According to PBEsol, CuGaSSe in Cc has a lowest zone-center optical phonon frequency (negative if imaginary) of 71.71 cm⁻¹.
At the PET-OMat-S (machine-learned potential) level, ordered Ta0.5Nb0.5P in Cm shows a lowest zone-center optical phonon frequency (negative if imaginary) of 126.9 cm⁻¹.
According to Stillinger-Weber (force field), Cd2 S3 Se2 Zn3 in R3m has a lowest zone-center optical phonon frequency (negative if imaginary) of 50.03 cm⁻¹.
At the MACE-MPA-0 (machine-learned potential) level, Co1 Mn1 Sn2 in Fm-3m (remark: not the ground state) shows a lowest zone-center optical phonon frequency (negative if imaginary) of -57.98 cm⁻¹.